H2S (hydrogen sulphide) (space group I41/acd) by r2SCAN+rVV10 => electron density-of-states effective mass 0.72 m_0, effective DOS N_c (T = 300 K) 1.5e+19 cm⁻³, spacing of the two lowest CBs 0.53 eV, hole effective mass 4.7 m_0, density of states effective mass of holes 7.9 m_0, effective valence band density of states (300 K) 5.5e+20 cm⁻³
Na2Sr3PuO6 (space group C2/m) by DFT-r2SCAN => electron density-of-states effective mass 10 m_0, effective DOS N_c (T = 300 K) 8.5e+20 cm⁻³, energy offset of the next same-spin conduction band 0.48 eV, hole effective mass 15 m_0, density of states effective mass of holes 9.2 m_0, effective valence band density of states (300 K) 7e+20 cm⁻³
C8H10FeO4 (space group P-1) by r2SCAN+rVV10 => electron density-of-states effective mass 22 m_0, effective DOS N_c (T = 300 K) 2.7e+21 cm⁻³, energy offset of the next same-spin conduction band 0.01 eV, hole effective mass 37 m_0, in-plane hole mass 25 m_0, density of states effective mass of holes 12 m_0
Cs2Pu3O8(TeO3)2 (space group P-1) by DFT-r2SCAN => electron density-of-states effective mass 11 m_0, effective DOS N_c (T = 300 K) 9.8e+20 cm⁻³, energy offset of the next same-spin conduction band 0.12 eV, energy of the opposite-spin conduction band minimum above the CBM 0.06 eV, hole effective mass 6.5 m_0, density of states effective mass of holes 6.3 m_0
Li5YO4 (space group P2/m) by DFT-r2SCAN => electron density-of-states effective mass 1.4 m_0, effective DOS N_c (T = 300 K) 4e+19 cm⁻³, spacing of the two lowest CBs 1.00 eV, hole effective mass 1.7 m_0, density of states effective mass of holes 4.1 m_0, effective valence band density of states (300 K) 2.1e+20 cm⁻³
Na2WTe4O12 (space group C2/c) by DFT-r2SCAN => electron density-of-states effective mass 4.5 m_0, effective DOS N_c (T = 300 K) 2.4e+20 cm⁻³, spacing of the two lowest CBs 0.00 eV, hole effective mass 3.1 m_0, density of states effective mass of holes 6.4 m_0, effective valence band density of states (300 K) 4.1e+20 cm⁻³
K3ZnMn2F9 (space group P-3m1) by r2SCAN+U => electron density-of-states effective mass 0.52 m_0, effective DOS N_c (T = 300 K) 9.3e+18 cm⁻³, energy offset of the next same-spin conduction band 1.71 eV, hole effective mass 22 m_0, density of states effective mass of holes 31 m_0, effective valence band density of states (300 K) 4.3e+21 cm⁻³
LiYbP4O12 (lithium ytterbium tetraphosphate) (space group C2/c) by DFT-r2SCAN => electron density-of-states effective mass 28 m_0, effective DOS N_c (T = 300 K) 3.7e+21 cm⁻³, energy offset of the next same-spin conduction band 0.00 eV, density of states effective mass of holes 14 m_0, effective valence band density of states (300 K) 1.3e+21 cm⁻³, energy offset ΔE to the next same-spin valence band 0.00 eV
PaOSI (space group R3m) by r2SCAN+rVV10 => electron density-of-states effective mass 22 m_0, effective DOS N_c (T = 300 K) 2.7e+21 cm⁻³, spacing of the two lowest CBs 0.05 eV, hole effective mass 0.75 m_0, density of states effective mass of holes 1.7 m_0, effective valence band density of states (300 K) 5.5e+19 cm⁻³
FrCl (francium chloride) (space group Pm-3m) by r2SCAN+rVV10 => electron density-of-states effective mass 0.29 m_0, effective DOS N_c (T = 300 K) 4e+18 cm⁻³, spacing of the two lowest CBs 0.48 eV, hole effective mass 3.2 m_0, density of states effective mass of holes 5.8 m_0, effective valence band density of states (300 K) 3.5e+20 cm⁻³
C5H9N3O (space group P21/c) by r2SCAN+rVV10 => electron density-of-states effective mass 9.3 m_0, effective DOS N_c (T = 300 K) 7.1e+20 cm⁻³, spacing of the two lowest CBs 0.00 eV, hole effective mass 17 m_0, density of states effective mass of holes 13 m_0, effective valence band density of states (300 K) 1.1e+21 cm⁻³
TiVO4 (space group I41md) by r2SCAN+U => electron density-of-states effective mass 6.7 m_0, effective DOS N_c (T = 300 K) 4.4e+20 cm⁻³, energy offset of the next same-spin conduction band 0.00 eV, energy of the opposite-spin conduction band minimum above the CBM 0.70 eV, hole effective mass 2.0 m_0, density of states effective mass of holes 5.6 m_0
elpasolite Cs2KEuF6 by DFT-r2SCAN => electron density-of-states effective mass 19 m_0, effective DOS N_c (T = 300 K) 2e+21 cm⁻³, energy offset of the next same-spin conduction band 4.26 eV, energy of the opposite-spin conduction band minimum above the CBM 3.73 eV, density of states effective mass of holes 34 m_0, effective valence band density of states (300 K) 4.9e+21 cm⁻³
SrHCl (strontium hydride chloride) (space group P4/nmm) by DFT-r2SCAN => electron density-of-states effective mass 0.56 m_0, effective DOS N_c (T = 300 K) 1.1e+19 cm⁻³, spacing of the two lowest CBs 0.82 eV, hole effective mass 8.6 m_0, density of states effective mass of holes 13 m_0, effective valence band density of states (300 K) 1.2e+21 cm⁻³
LuBiO3 (space group R-3) by DFT-r2SCAN => electron density-of-states effective mass 0.92 m_0, effective DOS N_c (T = 300 K) 2.2e+19 cm⁻³, spacing of the two lowest CBs 2.04 eV, hole effective mass 3.5 m_0, density of states effective mass of holes 4.5 m_0, effective valence band density of states (300 K) 2.4e+20 cm⁻³
LiVSeS (space group P-3m1) by DFT-r2SCAN => electron density-of-states effective mass 3.2 m_0, effective DOS N_c (T = 300 K) 1.4e+20 cm⁻³, energy offset of the next same-spin conduction band 0.01 eV, hole effective mass 3.3 m_0, density of states effective mass of holes 6.5 m_0, effective valence band density of states (300 K) 4.2e+20 cm⁻³
NaLi6SbO6 (space group R-3m) by DFT-r2SCAN => electron density-of-states effective mass 0.49 m_0, effective DOS N_c (T = 300 K) 8.7e+18 cm⁻³, spacing of the two lowest CBs 3.15 eV, hole effective mass 1.8 m_0, density of states effective mass of holes 2.1 m_0, effective valence band density of states (300 K) 7.4e+19 cm⁻³
triplite manganese(II) phosphate fluoride by r2SCAN+U => electron density-of-states effective mass 0.34 m_0, effective DOS N_c (T = 300 K) 5.1e+18 cm⁻³, energy offset of the next same-spin conduction band 1.17 eV, energy of the opposite-spin conduction band minimum above the CBM 0.04 eV, hole effective mass 4.1 m_0, density of states effective mass of holes 6.4 m_0
KFePd3O8 (space group Cm) by DFT-r2SCAN => electron density-of-states effective mass 8.6 m_0, effective DOS N_c (T = 300 K) 6.4e+20 cm⁻³, energy offset of the next same-spin conduction band 0.03 eV, hole effective mass 4.5 m_0, density of states effective mass of holes 8.1 m_0, effective valence band density of states (300 K) 5.8e+20 cm⁻³
SrAgInF6 (space group P42nm) by DFT-r2SCAN => electron density-of-states effective mass 0.55 m_0, effective DOS N_c (T = 300 K) 1e+19 cm⁻³, spacing of the two lowest CBs 1.17 eV, hole effective mass 5.6 m_0, density of states effective mass of holes 24 m_0, effective valence band density of states (300 K) 2.9e+21 cm⁻³
Ag2WS4 (silver tungsten sulfide) (space group I-42m) by r2SCAN+rVV10 => electron density-of-states effective mass 2.9 m_0, effective DOS N_c (T = 300 K) 1.2e+20 cm⁻³, spacing of the two lowest CBs 0.00 eV, hole effective mass 1.2 m_0, density of states effective mass of holes 3.3 m_0, effective valence band density of states (300 K) 1.5e+20 cm⁻³
K2TbIO6 (space group Fm-3m) by DFT-r2SCAN => electron density-of-states effective mass 1.1 m_0, effective DOS N_c (T = 300 K) 2.8e+19 cm⁻³, spacing of the two lowest CBs 3.38 eV, hole effective mass 2.6 m_0, density of states effective mass of holes 9.5 m_0, effective valence band density of states (300 K) 7.3e+20 cm⁻³
BaAu2GeSe2S2 (space group C2) by r2SCAN+rVV10 => electron density-of-states effective mass 0.38 m_0, effective DOS N_c (T = 300 K) 6e+18 cm⁻³, spacing of the two lowest CBs 1.46 eV, hole effective mass 0.53 m_0, density of states effective mass of holes 0.67 m_0, effective valence band density of states (300 K) 1.4e+19 cm⁻³
Ba2SiPo2S2 (space group P21/m) by r2SCAN+rVV10 => electron density-of-states effective mass 0.55 m_0, effective DOS N_c (T = 300 K) 1e+19 cm⁻³, spacing of the two lowest CBs 0.48 eV, hole effective mass 0.54 m_0, density of states effective mass of holes 0.67 m_0, effective valence band density of states (300 K) 1.4e+19 cm⁻³
Mg5ZnO6 (space group C2/m) by DFT-r2SCAN => electron density-of-states effective mass 0.35 m_0, effective DOS N_c (T = 300 K) 5.3e+18 cm⁻³, spacing of the two lowest CBs 3.48 eV, hole effective mass 1.5 m_0, density of states effective mass of holes 2.0 m_0, effective valence band density of states (300 K) 7.3e+19 cm⁻³
RbPdAlF6 (space group Pnma) by DFT-r2SCAN => electron density-of-states effective mass 28 m_0, effective DOS N_c (T = 300 K) 3.8e+21 cm⁻³, energy offset of the next same-spin conduction band 0.00 eV, hole effective mass 6.5 m_0, density of states effective mass of holes 16 m_0, effective valence band density of states (300 K) 1.6e+21 cm⁻³
BeO (beryllia) (space group Pm-3n) by DFT-r2SCAN => electron density-of-states effective mass 0.54 m_0, effective DOS N_c (T = 300 K) 9.9e+18 cm⁻³, spacing of the two lowest CBs 2.31 eV, hole effective mass 1.1 m_0, density of states effective mass of holes 7.3 m_0, effective valence band density of states (300 K) 5e+20 cm⁻³
Li3Ni2Fe2O8 (space group P-1) by r2SCAN+U => electron density-of-states effective mass 0.48 m_0, effective DOS N_c (T = 300 K) 8.4e+18 cm⁻³, energy offset of the next same-spin conduction band 1.33 eV, energy of the opposite-spin conduction band minimum above the CBM 0.21 eV, hole effective mass 1.5 m_0, density of states effective mass of holes 1.3 m_0
Fe6Ti4O15 (space group P-1) by r2SCAN+U => electron density-of-states effective mass 7.5 m_0, effective DOS N_c (T = 300 K) 5.1e+20 cm⁻³, energy offset of the next same-spin conduction band 0.05 eV, energy of the opposite-spin conduction band minimum above the CBM 0.61 eV, hole effective mass 16 m_0, density of states effective mass of holes 6.6 m_0
Ba2MgP2 (space group Ibam) by r2SCAN+rVV10 => electron density-of-states effective mass 0.43 m_0, effective DOS N_c (T = 300 K) 7.1e+18 cm⁻³, spacing of the two lowest CBs 0.21 eV, hole effective mass 0.47 m_0, density of states effective mass of holes 0.50 m_0, effective valence band density of states (300 K) 8.8e+18 cm⁻³
Cs2CePm2Se6 (space group C2/m) by r2SCAN+rVV10 => electron density-of-states effective mass 32 m_0, effective DOS N_c (T = 300 K) 4.4e+21 cm⁻³, spacing of the two lowest CBs 0.16 eV, hole effective mass 1.6 m_0, density of states effective mass of holes 4.5 m_0, effective valence band density of states (300 K) 2.4e+20 cm⁻³
Cs3Tl3PbBr8 (space group R-3m) by r2SCAN+rVV10 => electron density-of-states effective mass 0.56 m_0, effective DOS N_c (T = 300 K) 1.1e+19 cm⁻³, spacing of the two lowest CBs 0.64 eV, hole effective mass 2.4 m_0, density of states effective mass of holes 4.5 m_0, effective valence band density of states (300 K) 2.4e+20 cm⁻³